First-principles data

When the reaction HfCp2Me2 → C12H15Hf* + H* (by C-H scission; HfCp2Me2 = bis(cyclopentadienyl)dimethylhafnium) at a full inhibitor layer of acetic acid (bound by AcOH → C2H3O2* + ½ H2; 7.6 per nm²) on bare (0001) face of ruthenium (1.57 nm² cell, gas at 10 Pa) is calculated with transition-state theory on r2SCAN+rVV10 (remark: not checked against measurements; a surface atom is drawn up, over an unknown barrier; from a constrained structure, not a true saddle; the final products' energy is unknown; the inhibitors move aside, over an unknown barrier; with estimated vibrations), the log10 of the net rate per site in s⁻¹, ignoring competing reactions (150 °C) is -68.3, the log10 of the net rate per site in s⁻¹, ignoring competing reactions (250 °C) is -55.9 and the log10 of the net rate per site in s⁻¹, ignoring competing reactions (350 °C) is -47.4. We ran transition-state theory on r2SCAN+rVV10 on the reaction AlH3(NMe3) → AlH3* + NMe3* (AlH3(NMe3) = trihydrido(trimethylamine)aluminium) on bare TiN(100) (1.16 nm² cell, gas at 10 Pa) (remark: this method missed its lab check on sticking probabilities; a lower path may exist; its electronic state is in doubt; the product can fall back, so it assumes a further step that takes 1 s; the saddle may be that of another motion) and found that its log10 of the net rate per site in s⁻¹, ignoring competing reactions (150 °C) is 2.8, its log10 of the net rate per site in s⁻¹, ignoring competing reactions (250 °C) is 2.2, its log10 of the net rate per site in s⁻¹, ignoring competing reactions (350 °C) is 1.7 and its log10 of the net rate per site in s⁻¹, ignoring competing reactions (450 °C) is 1.3. We ran transition-state theory on ωB97M-V//r2SCAN+rVV10 on the reaction Hf(NEtMe)4 → HfC12H32N4(H)* (in which the surface's O-H bond parts, with what it took from the surface in brackets; Hf(NEtMe)4 = tetrakis(ethylmethylamido)hafnium) at a full inhibitor layer of trimethoxy(propyl)silane (bound by Si(nPr)(OMe)3 + H* → SiC5H13O2* + CH4O; 2.5 per nm²), less one molecule per cell, on amorphous HfO2 with 6.7×10¹⁴ OH/cm² (1.19 nm² cell, gas at 10 Pa) (remark: not checked against measurements; crowded by its periodic images; one patch of a glass that a learned potential made; the product can fall back, so it assumes a further step that takes 1 s; with estimated vibrations) and found that its log10 of the net rate per site in s⁻¹, ignoring competing reactions (150 °C) is -7.4, its log10 of the net rate per site in s⁻¹, ignoring competing reactions (250 °C) is -9.5 and its log10 of the net rate per site in s⁻¹, ignoring competing reactions (350 °C) is -10.9. We ran transition-state theory on rev-vdW-DF2//r2SCAN+rVV10 on the reaction Hf(NMe2)4 → Hf(NMe2)3* + NMe2* (Hf(NMe2)4 = tetrakis(dimethylamido)hafnium) at a full inhibitor layer of butyltrihydroxysilane (bound by Si(nBu)(OH)3 → SiC4H11O3* + ½ H2; 5.4 per nm²) on bare (111) face of copper (1.48 nm² cell, gas at 10 Pa) (remark: not checked against measurements; a surface atom is drawn up, over an unknown barrier; from a constrained structure, not a true saddle; its electronic state is in doubt; the final products' energy is unknown; the reference layer relaxed to a lower form; with estimated vibrations) and found that its log10 of the net rate per site in s⁻¹, ignoring competing reactions (150 °C) is -45.0, its log10 of the net rate per site in s⁻¹, ignoring competing reactions (250 °C) is -37.4 and its log10 of the net rate per site in s⁻¹, ignoring competing reactions (350 °C) is -32.2. We ran transition-state theory on r2SCAN+rVV10 on the reaction AlMe3 → AlMe2* + Me* (AlMe3 = trimethylaluminium) at a full inhibitor layer of aniline (bound by aniline → C6H6N* + ½ H2; 2.7 per nm²), less one molecule per cell, on bare (110) face of tungsten (1.48 nm² cell, gas at 10 Pa) (remark: not checked against measurements; the product can fall back, so it assumes a further step that takes 1 s; with estimated vibrations) and found that its log10 of the net rate per site in s⁻¹, ignoring competing reactions (150 °C) is 3.0, its log10 of the net rate per site in s⁻¹, ignoring competing reactions (250 °C) is 2.4 and its log10 of the net rate per site in s⁻¹, ignoring competing reactions (350 °C) is 2.0. When the reaction MoOCl4 → MoOCl4* (with its Mo=O added across a bond of the surface's Si, which opens) on alpha-cristobalite SiO2(101) with a surface Cl concentration of 4.9 atoms nm⁻² (1.63 nm² cell, gas at 10 Pa) is calculated with transition-state theory on r2SCAN+rVV10 (remark: this method missed its lab check on sticking probabilities; the product can fall back, so it assumes a further step that takes 1 s; with estimated vibrations), the log10 of the net rate per site in s⁻¹, ignoring competing reactions (150 °C) is -32.5, the log10 of the net rate per site in s⁻¹, ignoring competing reactions (250 °C) is -28.9, the log10 of the net rate per site in s⁻¹, ignoring competing reactions (350 °C) is -26.5 and the log10 of the net rate per site in s⁻¹, ignoring competing reactions (450 °C) is -24.7. When the reaction [C4H10O3P]* + Ru(tmm)(CO)3 → [C4H10O3P]Ru(tmm)(CO)2* + CO (Ru(tmm)(CO)3 = tricarbonyl(trimethylenemethane)ruthenium) at a full inhibitor layer of butylphosphonic acid (bound by BuPO3H2 + OH* → PC4H10O3* + H2O; 3.4 per nm²), less one molecule per cell, on Mo native oxide, modeled as a-MoO3 with 4.1 OH/nm² (1.46 nm² cell, gas at 10 Pa) is calculated with transition-state theory on HSE06-D3(BJ)//r2SCAN+rVV10 (remark: not checked against measurements; a structure isn't fully relaxed; from a constrained structure, not a true saddle; its electronic state is in doubt; may be too low, as electrons probably enter the slab's coarsely sampled conduction band; one patch of a glass that a learned potential made; the reference layer relaxed to a lower form; with estimated vibrations), the log10 of the net rate per site in s⁻¹, ignoring competing reactions (150 °C) is -18.2, the log10 of the net rate per site in s⁻¹, ignoring competing reactions (250 °C) is -14.8 and the log10 of the net rate per site in s⁻¹, ignoring competing reactions (350 °C) is -12.5. We ran transition-state theory on rev-vdW-DF2//r2SCAN+rVV10 on the reaction [C8H18O3P]* + Mo(CO)6 → [C8H18O3P]Mo(CO)5* + CO at a full inhibitor layer of octylphosphonic acid (bound by OctPO3H2 → PC8H18O3* + ½ H2; 5.9 per nm²) on bare (110) face of molybdenum (1.54 nm² cell, gas at 10 Pa) (remark: not checked against measurements; from a constrained structure, not a true saddle; the final products' energy is unknown; with estimated vibrations) and found that its log10 of the net rate per site in s⁻¹, ignoring competing reactions (150 °C) is -144.2, its log10 of the net rate per site in s⁻¹, ignoring competing reactions (250 °C) is -117.3 and its log10 of the net rate per site in s⁻¹, ignoring competing reactions (350 °C) is -99.1.